DFT results

Formula, Symmetry, Case, Theory, Remark, Result
"W (110), bare", -, "RuO4 adsorbed, 1.13 nm² cell", r2SCAN+rVV10, "a lower, reacted state exists", energy change on adsorption of the intact molecule (negative if bound) -9.63 eV
α-quartz SiO₂, P3₂21, "Al substituting for Si next to H at an interstitial site (Al(Si)–Hᵢ), charge 0", r2SCAN, -, atoms-in-molecules (AIM) charge of one silicon atom 3.1 Å from the defect's center 3.23 e; atoms-in-molecules (AIM) charge of one oxygen atom 3.3 Å from the defect's center -1.62 e; atoms-in-molecules (AIM) charge of one oxygen atom 3.4 Å from the defect's center -1.62 e; atoms-in-molecules (AIM) charge of one silicon atom 3.4 Å from the defect's center 3.23 e; atoms-in-molecules (AIM) charge of one oxygen atom 3.7 Å from the defect's center -1.62 e; atoms-in-molecules (AIM) charge of one silicon atom 3.8 Å from the defect's center 3.22 e
substitutional F at the O site in low-density amorphous InGaZnO₄ (ρ = 4.75 g/cm³), -, mean over sites, HSE06 (relaxed in HSE06), a learned potential made the glass; not checked against measurements, "energy change on filling the oxygen vacancy from ½F₂ (charge 0 before and +1 after, Fermi level at the conduction band edge, negative if favourable) -4.03 eV"
Σ5 (11 7 0)/(13 1 0)[001] asymmetric tilt grain boundary in bcc Mo, -, -, r2SCAN, -, minimum Mo-Mo distance 2.46 Å
the gas-phase dissociative ionization e⁻ + AsOCl2 → AsCl2⁺ + O + 2 e⁻, -, -, PBE0-D3(BJ)//ωB97X-D3(BJ), not checked against measurements, 0 K thermochemical threshold energy 11.91 eV
the gas-phase reaction ZnCl(NH2) → ZnCl + NH2, -, -, a collision-limit estimate on ωB97M(2)//PBE0-D3(BJ), not checked against measurements, upper-limit estimate of log10(k_∞ / s⁻¹) at T = 200 °C -21.0; upper-limit estimate of log10(k_∞ / s⁻¹) at T = 300 °C -14.3; upper-limit estimate of log10(k_∞ / s⁻¹) at T = 400 °C -9.6
gas-phase reaction Si(SiH₃)F⁻ → Si(SiH₃) + F⁻, -, -, ωB97M-V//ωB97X-D3(BJ), not checked against measurements, dissociation energy D_0 3.91 eV
diamond-cubic Ge, Fd3̄m, "substitutional P next to F at an interstitial site (P(Ge)–Fᵢ), at the measured lattice, charge 0, atom: Ge with 1 F at 2.06 Å, 3 Ge at 2.46 Å and 1 P at 2.62 Å, 2.1 Å from the defect", r2SCAN, -, net Bader charge on Ge in the ground state 0.41 e; Δq_Bader(Ge) relative to the pristine bulk 0.41 e
Kr + Hg system (two neutral atoms in free space), -, "lowest electronic state found, relative to the separate atoms", scalar-relativistic r2SCAN, not checked against measurements, interaction potential at an internuclear distance of 1.4 Å 48.61 eV; interaction potential at an internuclear distance of 1.5 Å 33.45 eV; interaction potential at an internuclear distance of 1.6 Å 23.26 eV; interaction potential at an internuclear distance of 1.8 Å 11.60 eV; interaction potential at an internuclear distance of 2 Å 6.011 eV; interaction potential at an internuclear distance of 2.2 Å 3.195 eV
gas-phase reaction Hf(OiPr)4 → Hf(OiPr)3 + OiPr, -, -, r2SCAN-D4//PBE0-D3(BJ), not checked against measurements, reaction enthalpy for bond cleavage at 298 K 471.3 kJ/mol
the reaction Rh(C2H4)2(Cp)* → Rh(cyclo[CCHCHCHCH])(C2H4)2* + H* on Rh(111) precovered with 3.8 NH per nm², -, 1.57 nm² cell, optB88-vdW//rev-vdW-DF2, the same calculation in rev-vdW-DF2 missed its lab check on clean surfaces' barriers; any barrier to entering the layer is left out, transition-state energy relative to the gas-phase reactant -0.32 eV
zinc-blende InP, -, "B substituting for In (B(In)), neutral, 1e20 defects/cm³", HSE06 (partly with r2SCAN force constants) + T-matrix and Boltzmann transport, the same calculation in r2SCAN missed its lab check, mean phonon-defect scattering rate at 0.5 THz (mass perturbation only) 0.035 ns⁻¹; mean phonon-defect scattering rate at 1 THz (mass perturbation only) 0.60 ns⁻¹; mean phonon-defect scattering rate at 1.5 THz (mass perturbation only) 3.5 ns⁻¹; mean phonon-defect scattering rate at 2 THz (mass perturbation only) 14 ns⁻¹; mean phonon-defect scattering rate at 3 THz (mass perturbation only) 72 ns⁻¹